First-principles data

At the r²SCAN level, a (001)-oriented surface of TiIrSi2 (P21/m) (6.0 Å thick film) shows a WF of 4.99 eV.
According to PBE, a (110)-oriented surface of Ta2VC3 (I4/mmm) (6.5 Å thick film) has a WF of 3.61 eV.
At the PBEsol level, the (100) surface of FePdNi2 (I4/mmm) (7.3 Å film) shows a WF of 4.79 eV.
According to PBEsol, a (111)-oriented surface of L12 Ni3Fe (8.1 Å thick film) has a WF of 5.18 eV.
According to r²SCAN, a (110)-oriented surface of Mn2IrGe (F-43m) (4.1 Å thick film) has a WF of 4.19 eV.
According to PBE, a (110)-oriented surface of TiN (8.9 Å thick film) has a WF of 3.03 eV. Experiment gives TiN (Fm-3m) a work function of 4.7 eV.
According to optB88-vdW, a (100)-oriented surface of ordered PtGe0.5Si0.5 (Pmn21) (3.7 Å thick film) has a WF of 5.05 eV.
At the PBE level, a (110)-oriented surface of Hf2MnCo (P4/mmm) (6.6 Å thick film) (remark: doubtful) shows a WF of 4.25 eV.